Calculated properties

DFT (r2SCAN) gives ScZr2B4N (R3m) a volume per atom of 10.6 A^3/atom. DFT (r2SCAN) gives Rb2W3O12Se (P63) an elastic shear modulus of 26 GPa and an elastic modulus of 66 GPa. r2SCAN+U predicts that TiLuO3 perovskite has a theoretical density of 7.97 g cm⁻³ and a signed distance to the hull of all other phases (positive above) of -10 meV atom⁻¹. DFT (r2SCAN) predicts that W7Ti2La4O27 (Cmmm) (remark: the magnetic order is undecided) has a net magnetization of 0.03 μB per atom. DFT (r2SCAN) gives AlBe6CuLi (P3m1) a lowest principal value of ρe-ph at room temperature from r2SCAN with any correction for spin-orbit interaction of 12.16 μΩ cm. r2SCAN+U gives TiPbRb4O6 (Amm2) a volume per atom of 19.0 A^3/atom. DFT (r2SCAN) gives a (100)-oriented MoB2O6 surface (C2) a surface formation energy of 0.09 J/m2. DFT (r2SCAN) gives Nb4Zr4C3N5 (P4mm) a net magnetization of 0.00 μB per atom. DFT (r2SCAN) predicts that GaAl4 (R-3m) has an E_form of 0.04 eV per atom. an independent-particle absorption spectrum (r2SCAN, shifted to G0W0's gap) predicts that CaMg2P2 (P-3m1) has a calculated optical absorption edge minus bandgap of 1.00 eV, a double refraction for 589 nm light of 0.060 and a RI at 589 nm of 2.72. DFT (r2SCAN) gives the (100) surface of Fe3Ni (Pm-3n) a surface formation energy of 2.39 J/m2. rev-vdW-DF2 gives HfOSe (P213) a net magnetization of 0.00 μB per atom. DFT (r2SCAN) predicts that LaCaSiI3 (P3m1) has a volume per atom of 36.6 A^3/atom. DFT (r2SCAN) gives Ti2B2C (R-3m) a r2SCAN electron-phonon resistivity at room temperature in the lowest-resistivity direction of 6.40 μΩ cm, a resistivity ratio of the least conductive to the most conductive direction at the r2SCAN level of 1.05, a ρph(77 K) from Ziman's formula with r2SCAN of 0.17 μΩ cm, a r2SCAN phonon-limited TCR at room temperature of 0.564 % per K, a τ_Drude(300 K) of 51.2 fs and an intraband plasma energy at the r2SCAN level of 3.80 eV. r2SCAN+U gives Cu2NiSnO4 (P2/m) a volume per atom of 12.2 A^3/atom. DFT (r2SCAN) predicts that GaLu3Se2 (I4/mmm) has a r2SCAN electron-phonon resistivity at room temperature in the lowest-resistivity direction of 27.59 μΩ cm, a resistivity ratio of the least conductive to the most conductive direction at the r2SCAN level of 1.93, a ρph(77 K) from Ziman's formula with r2SCAN of 6.21 μΩ cm, a r2SCAN phonon-limited TCR at room temperature of 0.351 % per K, a Drude relaxation time at room temperature (r2SCAN) of 12.8 fs and an intraband plasma energy at the r2SCAN level of 3.41 eV.